According to DFT (PBE), TaNbN2 (P-6, No. 174) (remark: doubtful: it includes the strain energy of another functional's geometry) has an energy of formation of -1.2 eV/atom.
According to SevenNet-l3i5 (machine-learned potential), Cd5S4Te (I4/m) has an energy of formation of -0.4 eV/atom.
At the DFT (PBE) level, Ca2TiNbO6 (P4/mmm, No. 123) shows an energy of formation of -2.9 eV/atom.
According to DFT (PBEsol), AlB6N4Sb3 (Cm) has an energy of formation of -0.4 eV/atom.